{"formula": "Al(CH3)3Cl(ads) → Al(CH3)3(ads) + Cl(ads) on Al/Cu-terminated η2-CuAl(001) in the b < c < a axis setting", "xc": "rev-vdW-DF2", "remark": "this method puts whole depositions too far uphill", "reaction energy for separately adsorbed reactants and products [eV]": -0.26}
{"formula": "amorphous InGaZnO_x (In/Ga/Zn molar ratio 1/2/1)", "case": "O atom (bonded to 1 In and 2 Ga; 3.23 Å from the defect) at interstitial H (charge -1; as a hydroxyl; nearest metals Ga at 2.3 Å, Ga at 2.3 Å, Zn at 2.8 Å, Zn at 3.0 Å and In at 3.0 Å)", "xc": "r2SCAN meta-GGA", "remark": "not checked against measurements; a learned potential made the glass; metals trap two of the electrons, and in HSE06 such forms are almost never as stable as charge +1; includes a lasting rearrangement of the glass; without the cell's charged background, about 0.2 eV higher per unit of positive charge; with the core hole its sign may differ", "initial-state contribution to the O 1s binding energy shift from the average over O atoms in the defect-free film [eV]": -0.20, "defect-induced initial-state shift in the O 1s binding energy of the same atom [eV]": -0.24}
{"formula": "cobalt (Co)", "sg": "P6_3/mmc", "case": "freestanding (0001) thin film (t = 1.19 nm), thickness: 6 atomic layers, top-side adsorbate: ordered Cl at 9.6 atoms/nm², temperature: 300 K, transport direction: [1-100]", "xc": "RPBE on rescaled PBEsol geometries", "remark": "not checked against measurements; the adsorbed atoms are so close that they probably repel and overlap", "ballistic conductance divided by width (G_b/W) [G₀/nm]": 15.7, "Sharvin conductance per unit cross section G_Sh/A [×10¹⁵ S/m²]": 1.00, "area-normalized ballistic conductance relative to bulk": 0.966, "conductivity normalised by its bulk value at the same constant τ": 0.957, "ratio of majority-spin to total ballistic conductance [%]": 46}
{"formula": "a-SiOₓ (x = 1.75, Si40O70 model)", "case": "one HF molecule, at one cell's bottleneck, in a ring of 10 Si and 9 O atoms, centred 1.97 Å from the nearest atom of the undisturbed glass, closest contact H to O 1.49 Å, at the transition state", "xc": "r2SCAN+rVV10", "remark": "the glass is a bond-switching model", "harmonic wavenumber ν̃ of the highest-frequency guest mode in a rigid glass matrix [cm^-1]": 3350, "ω_harm of the guest (2nd highest mode, fixed host) [cm^-1]": 880, "guest harm. vib. freq. (3rd highest, glass fixed) [cm^-1]": 660, "4th highest harmonic frequency of the guest (host atoms fixed) [cm^-1]": 350, "5th highest harmonic frequency of the guest (host atoms fixed) [cm^-1]": 150}
{"formula": "Si(100)-(2×1), with one H on each dimer atom", "case": "etch step (*Si)2(*SiH)Si• + Cl2(g) → (*Si)2(*SiH)SiCl + Cl(g) (the dangling bond taking Cl from Cl2), 1.18 nm² cell", "xc": "r2SCAN+rVV10", "zero-point energy term ΔZPE in the reaction barrier from the adsorbed state [eV]": -0.01}
{"formula": "bare Cu(100)", "case": "Cl atom (bonded to 4 Cu of the surface) of reacted HCl (split into Cl (on Cu) and H (on Cu)), coverage 0.99 per nm²", "xc": "r2SCAN+rVV10", "remark": "other products may be lower", "bond length between adsorbate Cl and surface Cu [Å]": 2.45, "z − z(top heavy atom of the adsorbate-free surface) [Å]": 1.7}
{"formula": "an adlayer of atomic C on Ir(100)", "case": "1.19 nm² cell", "xc": "optB88-vdW//rev-vdW-DF2", "remark": "the surface itself rearranges; a forced packing, past saturation", "mean energy of formation per adsorbate from CH4(g) and H2(g) at 15.9 per nm² [eV]": 2.09}
{"formula": "monoclinic zirconia", "sg": "P2_1/c", "case": "Cl–H complex (Cl_O–H_i), charge +1, spin 1/2, on the O site with 3 Zr at a mean 2.09 Å, about C1 symmetry, nucleus: Zr with 7 O at 2.05 to 2.29 Å, 3.17 Å from the atom with the most spin", "xc": "PBEsol on HSE06 geometries", "remark": "this charge is never the stable one", "N↑ − N↓ in the atom's Voronoi cell [electrons]": 0.133}
{"formula": "4H-silicon carbide", "case": "B–Cl complex (B_C–Cl_C), 4H polytype, charge 0, on the C site with 4 Si at 1.88 to 1.90 Å and the C site with 4 Si at 1.89 Å, atom: B with 4 Si at 1.85 to 1.93 Å, part of the defect", "xc": "HSE06 ΔSCF on r2SCAN geometries", "remark": "such values missed their lab check, which had only other elements", "B 1s core-level binding energy shift relative to substitutional B on the Si site in charge state -1 [eV]": -3.17}
{"formula": "Ir-doped Rh(100) (one substitutional dopant, site 3.7 Å below the surface)", "xc": "rev-vdW-DF2", "Ir z-coordinate relative to the top atoms of the clean slab (positive towards vacuum) [Å]": -3.73, "deviation of the iridium atom from the regular lattice position [Å]": 0.00, "nearest-neighbor Ir–Rh distance [Å]": 2.69, "partial charge on Ir from Bader analysis [e]": -0.12, "maximal displacement magnitude among host atoms [Å]": 0.01}
{"formula": "In-site-doped InN (P63mc, [Sn]/([Sn]+[In]) = 6.25%, N_Sn = 2.0×10²¹ cm⁻³)", "case": "periodically repeated neutral dopants, lattice constants fixed at the undoped r2SCAN values, no SOC", "xc": "LAK on r2SCAN geometries", "remark": "not checked against measurements", "Fermi energy measured from the bottom of the conduction band for rigid filling of the undoped host bands with as many electrons [eV]": 2.016, "N(E_F) of the undoped host with rigid bands filled to the same electron concentration [per eV per cm³]": 2.9e+21}
{"formula": "amorphous In-Ga-O with In:Ga = 1:5", "case": "Ga atom (neighbours O at 1.82, 1.90, 1.95 and 1.99 Å; nearest metal Ga at 2.90 Å; 2.13 Å from the defect) at an O vacancy holding one H (charge 0; as H on metal; the missing O was bonded to 3 Ga; nearest metals Ga at 1.8 Å, Ga at 2.1 Å, Ga at 2.1 Å, In at 3.2 Å and Ga at 3.4 Å)", "xc": "LAK on r2SCAN geometries", "remark": "a learned potential made the glass; it may ionize in a larger cell; this form is never the stable one in HSE06", "site-projected s spin magnetisation (PAW sphere) [electrons]": 0.025, "p spin population ρ_p inside the atom's PAW sphere [electrons]": 0.022, "local d spin magnetization in the PAW sphere [electrons]": 0.009}
{"formula": "β-Si3N4(0001) surface terminated with 6.0 NH2 and 6.0 NH per nm²", "case": "loss peak (mostly the antisymmetric C-H stretch of CH3 bonded to C) in the infrared difference spectrum (after less before, reacting groups only, field normal to the surface, 20 cm-1 line width) of the step N-Hf(NH2)(NEtMe)2* + NH3 → N-Hf(NH2)2(NEtMe)* + HNEtMe (earlier: Hf(NEtMe)4 binds at N-H and loses NEtMe as HNEtMe, then NH3 replaces the grafted group's NEtMe with NH2, releasing HNEtMe), A_cell = 1.5 nm²", "xc": "r2SCAN+rVV10", "remark": "such values missed their lab check in r2SCAN+rVV10; the product may have lower forms", "vibrational frequency in the harmonic approximation [cm^-1]": 3085}
{"formula": "acetic acid adsorbed on bare rutile GeO2(110)", "case": "associative (non-dissociative) adsorption at 0.93 nm⁻²", "xc": "r2SCAN+rVV10", "remark": "depends on the slab's thickness; at best metastable, as a reacted form is lower in r2SCAN+rVV10", "adsorption energy (negative if bound) [eV]": -1.61}
{"formula": "amorphous In-Ga-O with In:Ga = 1:2", "case": "In atom (bonded to 6 O; 2.88 Å from the defect) at interstitial H (charge +1; as a hydroxyl; nearest metals Ga at 2.3 Å, In at 2.4 Å, In at 2.6 Å, Ga at 2.7 Å and In at 2.9 Å)", "xc": "r2SCAN meta-GGA", "remark": "such values missed their lab check, which had only other elements; a learned potential made the glass", "¹¹⁵In quadrupolar coupling constant C_Q [MHz]": -102, "electric field gradient asymmetry parameter": 0.20}
{"formula": "gaseous IF", "case": "name: iodine monofluoride", "xc": "binary-encounter-Bethe (BEB) theory on G0W0 levels//ωB97X-D3(BJ)", "remark": "not checked against measurements", "total ionization cross section at an incident electron energy of 12 eV [Å²]": 0.337, "total ionization cross section at an incident electron energy of 15 eV [Å²]": 1.11, "total ionization cross section at an incident electron energy of 20 eV [Å²]": 2.42, "total ionization cross section at an incident electron energy of 30 eV [Å²]": 4.23, "total ionization cross section at an incident electron energy of 50 eV [Å²]": 5.64, "total ionization cross section at an incident electron energy of 70 eV [Å²]": 5.93}
{"formula": "amorphous In-Zn-O with In:Zn = 1:5", "case": "Zn atom (bonded to 4 O; 3.11 Å from the defect) at an O vacancy with one H 2.7 Å away (charge -1; as H on metal; the missing O was bonded to 4 Zn; the metals nearest to the vacant site are Zn at 1.6 Å, Zn at 1.7 Å, Zn at 1.7 Å, Zn at 2.8 Å and Zn at 3.1 Å)", "xc": "r2SCAN meta-GGA", "remark": "not checked against measurements; a learned potential made the glass; metals trap two of the electrons, and in HSE06 such forms are almost never as stable as charge +1; without the cell's charged background, about 0.2 eV higher per unit of positive charge; with the core hole its sign may differ", "initial-state contribution to the Zn 1s binding energy shift from the average over Zn atoms in the defect-free film [eV]": -0.11, "defect-induced initial-state shift in the Zn 1s binding energy of the same atom [eV]": 0.07}
{"formula": "an O vacancy with added NH near the interface of amorphous SiO2 on amorphous InGaZnO4 (model 2)", "case": "1.3 Å into the amorphous InGaZnO4 from interface 2", "xc": "HSE06 hybrid DFT", "remark": "one site in one model; shallow levels aren't counted; the passivant doesn't stay bonded at the defect; the defect moves or rebonds away from this site; includes a wider rearrangement of the stack; a more oxidized form may be more stable", "energetically favored charge state with the Fermi level at the top of the valence band of amorphous InGaZnO4 [e]": 6}
{"formula": "bare Al(111)", "case": "C atom (in CH3; bonded to 3 H, and to Al of the surface) of the adsorbed product of the step OMe* → O* + CH3* (earlier: OMe is adsorbed alone), coverage 0.91 per nm²", "xc": "PBEsol ΔSCF on r2SCAN+rVV10 geometries", "remark": "not checked against measurements; the product may have lower forms", "core-level C 1s binding-energy shift (relative to C bonded to 3 H and O in gaseous MeOH, after adding the adsorbate-free surface's work function) [eV]": -4.94}
{"formula": "bare Ru(0001) surface", "case": "band of the C-O stretch of O bonded to C and Ru (the higher in wavenumber of 2 such; one mode per cell) at the reacting site before the step W(CO)5* → W(CO)4* + CO* (earlier: W(CO)6 dissociates at its bond to CO), A_cell = 1.0 nm²", "xc": "rev-vdW-DF2", "mean internuclear distance r of the bonds taking part in the stretch [Å]": 1.230}
{"formula": "(101) surface of α-cristobalite SiO2 with 4.9 Q³ silanols/nm²", "case": "band of the Si-O stretch of OH bonded to Al and Si (one mode per cell) at the reacting site before the step Al-O-H* + Hf(NMe2)4 → Al-O-Hf(NMe2)3* + HNMe2 (earlier: AlMe3 monomer binds at O-H and loses Me as CH4, then H2O replaces the grafted group's Me with OH, releasing CH4 (twice)), A_cell = 1.6 nm²", "xc": "r2SCAN+rVV10", "remark": "less sure, as it couples to atoms that were held", "proportion of the band due to the named motion [%]": 79}
{"formula": "bare Mo(110) surface", "case": "loss peak (mostly the O-C stretch of CH3 bonded to O) in the infrared difference spectrum (after less before, reacting groups only, field normal to the surface, 20 cm-1 line width) of the step OMe* → H2C=O* + H* (earlier: OMe is adsorbed alone), A_cell = 1.1 nm²", "xc": "r2SCAN+rVV10", "remark": "not checked against measurements; the product may have lower forms", "per-cell reduction in infrared intensity I_IR, from peak height as a single-line equivalent [km/mol]": 48}
{"formula": "reaction Al(CH3)2Cl* + ZrCl4* → Al(CH3)2Cl2* + ZrCl3* on Al-terminated D023-ZrAl3(110)", "xc": "rev-vdW-DF2", "remark": "this method missed its lab check; the saddle is only one stage's, and another may be higher; DFT didn't follow the whole path", "E_act vs. separately adsorbed reactants [eV]": 1.29}
{"formula": "rs-AlN with 8.33 cation% Be and 8.33 cation% Zr", "case": "unstressed, disorder represented by a single Al40Be4Zr4N48 quasirandom cell", "xc": "DFT-LDA", "remark": "not checked against measurements", "a-axis lattice constant [Å]": 4.069}
{"formula": "amorphous InGaZnO_x (In/Ga/Zn molar ratio 4/2/3)", "case": "O atom (of a hydroxyl; neighbours Zn at 1.99 Å (which has 4 O), In at 2.24 Å (4 O), In at 2.44 Å (6 O); H at 0.973 Å; 0.97 Å from the defect) at interstitial H (charge -1; as a hydroxyl; nearest metals Zn at 2.4 Å, In at 2.7 Å, In at 2.8 Å, In at 2.8 Å and Ga at 3.4 Å)", "xc": "LAK ΔSCF on r2SCAN geometries", "remark": "a learned potential made the glass; it may ionize in a larger cell; metals trap two of the electrons, and in HSE06 such forms are almost never as stable as charge +1; includes a lasting rearrangement of the glass; without the cell's charged background, about 0.2 eV higher per unit of positive charge", "O 1s XPS binding energy shift vs. the mean over O atoms in the defect-free film [eV]": 2.20}
{"formula": "Al(CH2CHCH2)(C2H5)(ads) → Al(CH2CHCH2)(ads) + C2H5(ads) on NiAl(100) with Al termination", "xc": "r2SCAN+rVV10//rev-vdW-DF2", "remark": "the same calculation in rev-vdW-DF2 missed its lab check; the barrier may be far too high, as the path may not begin at the reactant's lowest pose", "activation energy from the adsorbed reactant [eV]": 1.04}
{"formula": "zinc blende GaN with Sr on 16.7% of the cation sites and Ti on 16.7% of the cation sites", "case": "stress-free, one quasi-random Ga32Sr8Ti8N48 cell", "xc": "r2SCAN meta-GGA", "remark": "not checked against measurements", "a-axis lattice constant [Å]": 4.683}
{"formula": "gaseous Mo(vtms)(CO)4⁻", "case": "doublet, anion of: tetracarbonyl(vinyltrimethylsilane)molybdenum", "xc": "ωB97X-D3(BJ)", "minimum Hirshfeld spin population on a single CO ligand": -0.03, "max. Hirshfeld spin population per carbonyl ligand": 0.23}
{"formula": "amorphous InGaZnO_x (In/Ga/Zn molar ratio 5/1/6)", "case": "H on metal at interstitial H (charge -1)", "xc": "LAK on r2SCAN geometries", "remark": "such values missed their lab check, which had only other elements; a learned potential made the glass; some sites include a lasting rearrangement of the glass; most sites probably have a lower form", "absolute ²H quadrupole coupling constant C_Q, averaged over 28 sites [MHz]": 0.053, "min. absolute ²H QCC (C_Q, 28 sites) [MHz]": 0.015, "max abs(C_Q) for ²H over 28 sites [MHz]": 0.077, "²H C_Q magnitude std. dev. (1σ, 28 sites) [MHz]": 0.015, "average of abs(C_Q) for hydrogen-2 over the 3 sites where it is bound to 2 In [MHz]": 0.067, "size of the quadrupole coupling C_Q of ²H, mean over the 8 sites where it's bonded to 1 In and 1 Zn [MHz]": 0.055}
{"formula": "ordered Hf0.5Zr0.5O2", "sg": "Pc", "case": "Si–Ta complex (Si_Hf–Ta_Hf), polar orthorhombic phase, Hf and Zr in alternate (001) planes, charge 0, spin 1/2, about C1 symmetry, nucleus: Zr with 7 O at 2.06 to 2.26 Å, 3.35 Å from the atom with the most spin", "xc": "r2SCAN on HSE06 geometries", "remark": "not checked against measurements; this charge is never the stable one; the sign means little, as η is near 1", "quadrupole interaction constant eQV_zz/h for zirconium-91 [MHz]": -20.0}
{"formula": "m-hafnium oxide", "case": "Y–Y complex (Y_Hf–Y_Hf), charge -1, spin 1/2, about C1 symmetry, nucleus: Y with 7 O at 2.17 to 2.34 Å, part of the defect, 2.33 Å from the atom with the most spin", "xc": "r2SCAN on HSE06 geometries", "remark": "a lower, rearranged state exists; the isotropic part lacks core polarization", "A_iso(⁸⁹Y) [MHz]": 4.08, "⁸⁹Y dipolar hyperfine coupling constant T (A∥ = A_iso + 2T) [MHz]": 0.15}
{"formula": "wurtzite GaN", "sg": "P63mc", "case": "F on N's site next to Fe on Ga's site, charge +2, spin 5/2, about Cs symmetry, nucleus: F with 1 Fe at 2.10 Å and 3 Ga at 2.21 to 2.31 Å, part of the defect, 2.1 Å from the atom with the most spin", "xc": "r2SCAN on HSE06 geometries", "N↑ − N↓ in the atom's Voronoi cell [electrons]": 0.072}